First-principles data

When the reaction [C2HN3]H* + RuO4 → [C2HN3]ORuO2(OH)* at a full inhibitor layer of 1,2,4-triazole (bound by triazole + OH* → C2H2N3* + H2O; 3.4 per nm²) on amorphous SiO2 with 4.1 OH/nm² (1.45 nm² cell) is calculated with r²SCAN+rVV10 (remark: not checked against measurements; one patch of a glass that a learned potential made; the slab has a lower form), the transition-state energy relative to the separated reactants is 0.64 eV, the activation energy Ea referenced to the adsorbed state is 1.18 eV and the energy change of reaction from isolated reactants to adsorbed products is -1.63 eV.
We ran optB88-vdW//r²SCAN+rVV10 on the reaction O-H* + Ru(EtCp)2 → O-Ru(EtCp)* + EtCpH (Ru(EtCp)2 = bis(ethylcyclopentadienyl)ruthenium) at a full inhibitor layer of aniline (bound by aniline + OH* → C6H6N* + H2O; 4.5 per nm²), less one molecule per cell, on amorphous Al2O3 with 7.2 OH/nm² (1.11 nm² cell) (remark: not checked against measurements; a surface atom is drawn up, over an unknown barrier; from a constrained structure, not a true saddle; one patch of a glass that a learned potential made; the slab has a lower form) and found that its transition-state energy relative to the separated reactants is 3.47 eV and its ΔETS, inhibited minus uninhibited surface, each at its best site is 2.93 eV.
When the reaction [C2H2O2]H* + RuO4 → [C2H2O2]ORuO2(OH)* at a full inhibitor layer of acetic acid (bound by AcOH + NH2* → C2H3O2* + NH3; 4.3 per nm²), less one molecule per cell, on amorphous Si3N4 with 4.3 NH2 and 4.3 NH per nm² (1.16 nm² cell) is calculated with rev-vdW-DF2//r²SCAN+rVV10 (remark: not checked against measurements; its edge-sharing tetrahedra may be unusually reactive; one patch of a glass that a learned potential made; the slab has a lower form), the transition-state energy relative to the separated reactants is 0.77 eV, the activation energy Ea referenced to the adsorbed state is 1.33 eV and the energy change of reaction from isolated reactants to adsorbed products is -0.64 eV.
We ran optB88-vdW//r²SCAN+rVV10 on the reaction RuO4 → RuO3* + O* at a full inhibitor layer of butyl(dimethylamino)dimethylsilane (bound by SiMe2(nBu)(NMe2) → SiC8H20N* + ½ H2; 1.9 per nm²), less one molecule per cell, on clean Ru(0001) (1.57 nm² cell) (remark: not checked against measurements; an unconfirmed saddle) and found that its transition-state energy relative to the separated reactants is -4.78 eV and its ΔETS, inhibited minus uninhibited surface, each at its best site is -0.22 eV.
When the reaction Ru(dmbd)(CO)3 → Ru(dmbd)(CO)2* + CO* (Ru(dmbd)(CO)3 = tricarbonyl(2,3-dimethylbutadiene)ruthenium) at a full inhibitor layer of butanal (bound by butanal → C4H7O* + ½ H2; 5.6 per nm²), less one molecule per cell, on clean (100) surface of TiN (1.78 nm² cell) is calculated with optB88-vdW//r²SCAN+rVV10 (remark: not checked against measurements; a higher saddle may lie on the way; a spectator ligand has slipped on or left its metal; from a constrained structure, not a true saddle), the transition-state energy relative to the separated reactants is 1.40 eV and the ΔETS, inhibited minus uninhibited surface, each at its best site is 2.24 eV.
We ran r²SCAN+rVV10 on the reaction HfCp(NMe2)3 → C11H22HfN3* + H* (by C-H scission; HfCp(NMe2)3 = (cyclopentadienyl)tris(dimethylamido)hafnium) at a full inhibitor layer of trichloro(propyl)silane (bound by Si(nPr)Cl3 → SiC3H7* + 3 Cl*; 1.3 per nm²), less one molecule per cell, on clean W(110) (1.48 nm² cell) (remark: not checked against measurements; an unconfirmed saddle; the inhibitors move aside, over an unknown barrier) and found that its transition-state energy relative to the separated reactants is -2.98 eV, its activation energy Ea referenced to the adsorbed state is 0.27 eV and its ΔETS, inhibited minus uninhibited surface, each at its best site is 0.23 eV.
When the reaction Hf(NEtMe)4 → HfC12H32N4(H)* (in which the surface's O-H bond parts, with what it took from the surface in brackets; Hf(NEtMe)4 = tetrakis(ethylmethylamido)hafnium) at a full inhibitor layer of butylphosphonic acid (bound by BuPO3H2 + OH* → PC4H10O3* + H2O; 3.3 per nm²) on amorphous HfO2 with 6.7 OH/nm² (1.19 nm² cell) is calculated with r²SCAN+rVV10 (remark: not checked against measurements; an unconfirmed saddle; one patch of a glass that a learned potential made), the transition-state energy relative to the separated reactants is 0.77 eV, the activation energy Ea referenced to the adsorbed state is 1.57 eV and the ΔETS, inhibited minus uninhibited surface, each at its best site is 2.39 eV.
We ran optB88-vdW//r²SCAN+rVV10 on the reaction Hf(OtBu)4 → Hf(OtBu)3* + OtBu* (Hf(OtBu)4 = tetrakis(tert-butoxo)hafnium) at a full inhibitor layer of butanethiol (bound by BuSH → C4H9S* + ½ H2; 6.1 per nm²) on clean Cu(111) (1.48 nm² cell) (remark: not checked against measurements; a higher saddle may lie on the way; a surface atom is drawn up, over an unknown barrier; an inhibitor lifts off the surface, over an unknown barrier; an unconfirmed saddle; includes a rearrangement of the surface; the inhibitors move aside, over an unknown barrier) and found that its transition-state energy relative to the separated reactants is 1.25 eV, its activation energy Ea referenced to the adsorbed state is 2.15 eV and its ΔETS, inhibited minus uninhibited surface, each at its best site is 2.00 eV.